Simulation summary

Compound & Case & Functional & Remark & RA_↑ [fΩ m²] & Spin-resolved specific resistance (spin down) [fΩ m²] \\
\hline
Mn at the (11$\bar{2}$2)[1$\bar{1}$00] symmetric tilt boundary in hexagonal close-packed Ru & substitutional solute on the Ru site, 4.23 atoms nm⁻² & r²SCAN + Landauer transport & this method missed its lab check on pure metals' clean boundaries; the functionals differ widely on the added resistance; what a magnetic solute adds depends strongly on the functional; may not be converged & 1.12 & 1.21 \\